First-principles data

DFT (PBE) run on Ga2NP in P3m1, Si substituting for Ga (next to 1 N), 5.56% Si finished: lattice parameter a = 3.561 Å, unit cell dimension c = 5.872 Å, mean separation between the doped site and its nearest neighbour (NN) = 1.786 Å, relative variation of the volume per atom = -0.096 %
PET-OMAD-S (machine-learned potential) run on NaLiCa6N2 in P-6m2 finished: G_VRH = 7.17 GPa, E_Hill = 19.45 GPa, stiffness matrix element C11 = 35.32 GPa, stiffness matrix element C12 = 14.32 GPa, stiffness matrix element C13 = 3.75 GPa, stiffness matrix element C33 = 100.3 GPa
GFN1-xTB (tight binding) run on TaSi3C4 in P3m1 finished: volume = 11.9 Å3/atom
PBE+D3(BJ) run on GaS in P63mc, two-dimensional structure, 3 layers finished: conduction band minimum below the vacuum level = 3.93 eV
DFT (LDA) run on Ga3PAsSb in P3m1, neutral As-on-Ga antisite defect (AsGa) (next to 3 P and 1 Sb), 24-atom cell finished: average displacement of first-nearest-neighbor atoms away from the defect site = 0.102 Å, largest displacement of a host atom = 0.128 Å
DFT (LDA) run on WCrB8 in C2/m, C substituting for B (site 2 of 4), 6.25% C finished: density of states within about 0.4 eV of the Fermi energy = 0.146 states/eV per atom
DFT (PBEsol) run on SnGe2S6 in C2 finished: ΔHf = -0.28 eV/atom
DFT (r2SCAN) run on ZrB12 in Fm-3m, (001)-oriented surface, 11.1 Å film (remark: doubtful: it includes the strain energy of another functional's geometry) finished: surface energy σ = 3.98 J/m^2
SevenNet-l3i5 (machine-learned potential) run on WMnCo2P2 in Pmn21 finished: volume = 11.8 Å3/atom
WC run on β-Ge3N4 in P63/m, neutral N vacancy (site 2 of 2), 28-atom cell finished: calculated widest gap in the density of states around EF = 1.255 eV, calculated electronic gap between occupied and empty levels = 0.000 eV
HSE06@PBE run on AgO4I in I-42m, (110)-oriented surface, 14.7 Å film finished: calculated min. direct gap = 2.309 eV
DFT (PBEsol) run on InAl5P6 in P3m1, neutral Al-site vacancy (VAl) (site 1 of 5), 48-atom cell, from the pure elements (remark: doubtful) finished: E_form = 4.59 eV
DFT (PBE) run on ScAlO3 perovskite in Pnma, (001)-oriented surface, 4.9 Å film finished: conduction band minimum below the vacuum level = 2.91 eV
DFT (PBEsol) run on YMnAl in P4/nmm, (100)-oriented surface, 4.2 Å film (remark: doubtful) finished: work function Φ = 3.57 eV
DFT (PBEsol) run on InAl2P2As in Imm2 (remark: doubtful) finished: orientationally averaged electronic relative permittivity εr,∞ = 9.671, polarization-averaged long-wavelength refractive index = 3.110
DFT (LDA) run on TiV4Si3 in I4/mcm, (101)-oriented surface, 8.5 Å film finished: density of states within about 0.2 eV of the Fermi energy = 0.871 states/eV per atom